Simulation summary

ZnAlSbTe in Pmm2 by an independent-particle absorption spectrum (r2SCAN, shifted to HSE06's gap) -> theoretical height of the onset of absorption above the band gap 0.49 eV, birefringence at 589 nm 0.031, refractive index at 589 nm 3.48
tetragonal Ga2Se5 in I4/m, No. 87, gap: HSE06, wavelength: 589, thickness: 500 by an independent-particle absorption spectrum (r2SCAN+rVV10, shifted to HSE06's gap) -> theoretical height of the onset of absorption above the band gap 0.07 eV, refractive index at 589 nm 3.76, birefringence at 589 nm 1.219